formula; system; theory; Sc–N(leaving group) Wiberg bond index; IAO net charge q(Sc) of the central atom [e]; IAO-derived partial atomic charge on the N being displaced [e]
the second transition state in the aqueous cleavage of the Sc-N bond of Sc(OH)2(H2O)-NHSc(OH)2(H2O) (a cluster model of ScN) by HCl; "3 further explicit waters, etchant at 1 mol/L, its parts already together, a path on which the metal first binds the new group; at this point: Sc-N breaks and H transfer"; ωB97M-V/SMD//B3LYP-D4; 0.12; 1.27; -1.02
transition state 3 of the Sc(OH)₂(H₂O)-NHSc(OH)₂(H₂O) + HF₂⁻ reaction in water (Sc–N scission pathway, cluster model of ScN); "3 further explicit waters, etchant at 1 mol/L, a path on which the metal first binds the new group; at this point: Sc-N breaks and H transfer"; ωB97M-V/SMD//B3LYP-D4; 0.11; 1.44; -1.03